{"formula": "rhombohedral ThCdNAs", "sg": "R3̄m", "case": "ε = +1.5% along [112̄0], all other strain components zero", "xc": "HSE06 hybrid DFT", "computed band gap [eV]": 1.06}
{"formula": "Na2LiCe3S6", "sg": "C2/m", "xc": "DFT (PBEsol)", "mean atomic volume [A^3/atom]": 22.8}
{"formula": "MoWO6", "sg": "P4/n", "xc": "r2SCAN meta-GGA", "remark": "doubtful: the cell and its end members may not have kept one structure", "mixing energy relative to WO₃ and MoO₃ in the P4/ncc structure [meV atom⁻¹]": 4.904}
{"formula": "tetragonal Fr₂KSbH₂F₄", "sg": "I4/mmm", "xc": "r2SCAN meta-GGA", "calculated density [g/cm^3]": 5.215, "⟨d_NN⟩ [Å]": 2.460, "unit cell dimension a [Å]": 6.757, "lattice parameter c [Å]": 9.553, "mean distance d_avg of the 6 nearest atoms from the Sb site [Å]": 2.187}